Computed values

Crystal  Space group  Method  Result
AgFe$_{2}$Sc$_{8}$  Imm2, No. 44  r²SCAN  nearest neighbours (Sc–Fe) 2.60 Å; nearest neighbours (Sc–Ag) 2.71 Å
Bi$_{2}$Sr$_{2}$Ba$_{2}$S  I4/mmm, No. 139  r2SCAN+rVV10  nearest neighbours (Sr–S) 2.76 Å; nearest neighbours (Ba–S) 3.20 Å; nearest neighbours (Ba–Bi) 3.56 Å
NbSBr  F$\bar{4}$3m, No. 216  r²SCAN  nearest neighbours (Nb–S) 2.41 Å; nearest neighbours (Nb–Br) 2.83 Å
TaPtCoO$_{6}$  P4$_{2}$nm, No. 102  r2SCAN+U  nearest neighbours (Co–O) 1.90 Å; nearest neighbours (Ta–O) 1.95 Å; nearest neighbours (Pt–O) 1.99 Å
CsCu2F7  C2/c  r²SCAN  nearest neighbours (Cu–F) 1.73 Å; nearest neighbours (Cs–F) 2.97 Å
Ac$_{2}$SiI$_{2}$  R$\bar{3}$m, No. 166  r2SCAN+rVV10  nearest neighbours (Ac–Si) 3.19 Å; nearest neighbours (Ac–I) 3.42 Å
Np$_{2}$Ce$_{2}$S$_{7}$  Imm2, No. 44  r²SCAN  nearest neighbours (Np–S) 2.72 Å; nearest neighbours (Ce–S) 2.76 Å
Ga$_{2}$Pt$_{3}$Ge  P2$_{1}$/m, No. 11  r²SCAN  nearest neighbours (Pt–Ge) 2.46 Å; nearest neighbours (Pt–Ga) 2.50 Å
C2H4Cl2HgN4  P21/c  r2SCAN+rVV10  nearest neighbours (N–H) 1.04 Å; nearest neighbours (C–H) 1.09 Å; nearest neighbours (N–N) 1.29 Å; nearest neighbours (C–N) 1.33 Å; nearest neighbours (Hg–Cl) 2.36 Å
SrCr4S7  P21  r²SCAN  nearest neighbours (Cr–S) 2.33 Å; nearest neighbours (Sr–S) 3.08 Å
ZrSc$_{5}$N$_{6}$  C2/m, No. 12  r²SCAN  nearest neighbours (Zr–N) 2.24 Å; nearest neighbours (Sc–N) 2.25 Å
Nb$_{3}$Sr$_{2}$LiO$_{10}$  C2, No. 5  r²SCAN  nearest neighbours (Nb–O) 1.76 Å; nearest neighbours (Li–O) 2.12 Å; nearest neighbours (Sr–O) 2.60 Å
CdTl$_{3}$Cs$_{3}$Br$_{8}$  R$\bar{3}$m, No. 166  r2SCAN+rVV10  nearest neighbours (Cd–Br) 2.82 Å; nearest neighbours (Tl–Br) 3.31 Å; nearest neighbours (Cs–Br) 3.52 Å
NdPrTl$_{2}$S$_{4}$  P2/m, No. 10  r2SCAN+rVV10  nearest neighbours (Nd–S) 2.85 Å; nearest neighbours (Pr–S) 2.87 Å; nearest neighbours (Tl–S) 3.23 Å
Fe$_{5}$YbP$_{3}$  Pnma, No. 62  r²SCAN  nearest neighbours (Fe–P) 2.27 Å; nearest neighbours (Yb–P) 2.79 Å
MgCu$_{6}$OF$_{11}$  P1, No. 1  r2SCAN+U  nearest neighbours (Cu–O) 1.88 Å; nearest neighbours (Cu–F) 1.89 Å; nearest neighbours (Mg–F) 1.95 Å